A Ga atom (bonded to 4 O at 1.83 to 1.90 Å) (the 2nd highest in coupling of 3 such) in amorphous Ga-Zn oxide (Ga:Zn = 5:1) (defect-free, quenched sample 7) was studied in HSE06 on r2SCAN geometries (remark: such values missed their lab check; a learned potential made the glass), where its C_Q(⁷¹Ga) equals -13.4 MHz. Within HSE06 on r2SCAN geometries, a Ga atom (bonded to 4 O; 3.48 Å from the defect) at interstitial H (charge +1; as a hydroxyl; nearest metals Zn at 2.4 Å, In at 2.6 Å, In at 2.7 Å, In at 2.8 Å and In at 3.4 Å) in a-In–Ga–Zn–O with cation ratio In:Ga:Zn = 3:1:1 (remark: such values missed their lab check; a learned potential made the glass; the sign means little, as η is near 1) is found to have a C_Q(⁷¹Ga) of -20.0 MHz.